DFT results

| Crystal | Symmetry | System | Functional | Remark | Result | measured |
|---|---|---|---|---|---|---|
| WC-type tantalum(III) nitride | - | - | DFT-LDA | - | density of states within about 0.4 eV of the Fermi energy 0.066 states/eV per atom | - |
| orthorhombic stannous sulfide(001) surface | P212121, no. 19 | d_slab = 13.9 Å | DFT (r2SCAN) | - | conduction band minimum below the vacuum level 3.43 eV | SnS (Pnma): electron affinity = 3.65 eV (single crystal, 300 K, XPS and IPES) |
| Sc2PdCu | Fm-3m | neutral Cu vacancy, 32-atom cell | hybrid DFT (HSE06) | - | density of states within about 0.4 eV of the Fermi energy 0.561 states/eV per atom | - |
| trigonal AgPt2Te3(0001) surface | P-3m1, no. 164 | d_slab = 10.3 Å | hybrid DFT (HSE06) | doubtful | computed band gap 0.31 eV | - |
| monoclinic Al2ZnY8 | C2/m, no. 12 | - | SevenNet-l3i5 (machine-learned potential) | doubtful: it relaxed to a cell whose proportions differ from the given one's by over 8% | bulk modulus B0 47 GPa | - |
| tetragonal MnTiTe8 | P422, no. 89 | - | DFT (r2SCAN) | - | density of states within about 0.4 eV of the Fermi energy 0.432 states/eV per atom; spin polarization around the Fermi energy 31.91 %; largest on-site spin moment 4.249 Bohr magnetons | - |
| trigonal ScAcTeO6 | P312, no. 149 | neutral point defect Li_{i}, 27-site supercell, all Δμ = 0 relative to the elemental phases | hybrid DFT (HSE06) | doubtful: it includes the strain energy of another functional's geometry | formation energy -0.14 eV | - |
| orthorhombic Os2LaB2 | Fddd, no. 70 | neutral point defect Xe_{i}, calculated in a cell of 30 atoms | DFT (r2SCAN) | - | displacement d_max of the most displaced host atom 1.291 Å | - |
| orthorhombic Ni2Y5Te | Fmmm, no. 69 | point defect Se_{Te}, 1 out of 4 | DFT-LDA | doubtful: it includes the strain energy of another functional's geometry | substitutional energy -0.37 eV | - |
| trigonal barium metatantalate(11-20) surface | P-31m, no. 162 | d_slab = 10.7 Å | GAM | - | computed band gap 4.02 eV | bulk BaTa2O6 (orthorhombic): band gap = 4.1 eV |
| cubic In4Rh3La | Im-3m, no. 229 | - | BEEF-vdW | - | cell volume per atom 21.2 Å3/atom | - |
| tetragonal Ga2CoIr2FeHf2 | P-4m2, no. 115 | - | DFT-LDA | - | largest on-site spin moment 0.833 Bohr magnetons | - |
| hexagonal CuMgP(10-10) surface | P-62m, no. 189 | d_slab = 21.7 Å | hybrid DFT (HSE06) | doubtful: it includes the strain energy of another functional's geometry | surface formation energy 1.08 J/m2 | - |
| orthorhombic AlGaSe3 | Cmc21, no. 36 | - | PET-OMat-S (machine-learned potential) | doubtful: it includes the strain energy of another functional's geometry | formation energy per atom -0.69 eV atom⁻¹ | - |
| rhombohedral AgPdPt2Mg4 | R-3m, no. 166 | - | hybrid DFT (HSE06) | doubtful: it includes the strain energy of another functional's geometry | formation energy per atom -0.77 eV atom⁻¹ | - |
| monoclinic InHg2AgS4(010) surface | Cm, no. 8 | d_slab = 8.2 Å | DFT (PBEsol) | - | surface formation energy 0.27 J/m2 | - |
| Ru2Ni3PtAl6 | P4/mmm | Ag substituting for Ru, 1 in 8 | vdW-DF2 | - | density of states within about 0.4 eV of the Fermi energy 0.380 states/eV per atom | - |
| antiferrodistortive strontium titanium trioxide | - | point defect N_{O} (6-fold site), 1 out of 24 | SevenNet-0 (machine-learned potential) | - | substitutional energy 4.58 eV | - |
| trigonal In2Te(0001) surface | P-3m1, no. 164 | d_slab = 22.1 Å | WC | - | vacuum work function 3.70 eV | - |
| alpha-rhombohedral elemental boron | - | point defect Li_{B} (6-fold site), 1 out of 48 | hybrid DFT (HSE06) | - | substitutional energy 4.22 eV | - |
| rhombohedral BiKSSe(11-20) surface | R3m, no. 160 | d_slab = 6.2 Å | r²SCAN+rVV10 | - | surface formation energy 0.62 J/m2 | - |
| Y2HfIr3 | P4/mmm | Pt substituting for Ir (12-fold site), 1 in 27 | r²SCAN+rVV10 | - | substitutional energy -0.68 eV | - |
| tetragonal Zn2AuPt3(110) surface | P4/mmm, no. 123 | d_slab = 8.0 Å | DFT (r2SCAN) | - | vacuum work function 5.04 eV | - |
| tetragonal Pb2SeTe(101) surface | I41/amd, no. 141 | d_slab = 11.2 Å | LAK | - | ionization potential (IP) 4.70 eV | - |